Compound	Space group	Theory	Electronic DOS in a window of about ±0.4 eV centered on the Fermi energy [states/eV per atom]
Au7AgIn2Sn2	C2/m	DFT-HSE06	0.312